Computed values

At the r2SCAN level, the V_Al–Br complex in tetragonal Al$_{3}$Ru$_{2}$ in I4/mmm (energetically most favorable Al site) (remark: not checked against measurements; the small cell strains the interstitial, raising its energy) shows a common logarithm of the vacancy content per matrix atom that puts half of the Br in Br–vacancy complexes at 100 °C of -82.3, a common logarithm of the vacancy content per matrix atom that puts half of the Br in Br–vacancy complexes at 400 °C of -45.9 and a common logarithm of the vacancy content per matrix atom that puts half of the Br in Br–vacancy complexes at 800 °C of -29.0.